First-principles data

Task: estimate the r²SCAN result for P substituting for Si at the (101) twin boundary in C54 TiSi2 (1.24 solute atoms per nm², with a the shortest axis and c the longest) (remark: the solute's site lies off the boundary plane).
Answer: minimum P-Ti internuclear distance 2.48 angstrom, minimum P-Si internuclear distance 2.53 angstrom, phosphorus solute charge by Bader partitioning -1.21 e and change in grain boundary normal expansion with respect to the clean boundary 0.00 angstrom